DFT results

At the r²SCAN on HSE06 geometries level, the C–Mg complex (CB–MgB) in B1 N1 in F-43m, cubic (charge +1, spin 1/2, about Cs symmetry, nucleus: B with 4 N at 1.53 to 1.57 Å, 1.53 Å from the atom with the most spin, mean of 2 alike) shows an e²qQ/h for ¹¹B of 0.30 MHz and a spin-up minus spin-down electron count in the atom's Voronoi cell of -0.003 electrons.